Calculated properties

amorphous In-Ga mixed oxide with a molar In-to-Ga ratio of 1:1, nearest metal to an H on metal at interstitial H (charge -1) by r2SCAN ΔSCF (remark: not checked against measurements; a learned potential made the glass; some sites include a lasting rearrangement of the glass; most sites probably have a lower form) -> scatter (1σ) of the core-level Ga 2p binding-energy shift (over 20 sites where that is Ga) 0.22 eV, scatter (1σ) of the core-level In 3d binding-energy shift (over 12 sites where that is In) 0.34 eV